Simulation summary

monoclinic As2Se3 (P21/c), C on Se's site, on the 4e site with 2 As neighbours at a mean 2.41 Å
functional: DD-RSH-CAM
remark: a lower state may be missing
(0/2+) thermodynamic transition level above the valence band edge: 0.30 eV
(0/2+) thermodynamic transition level below the conduction band edge: 1.85 eV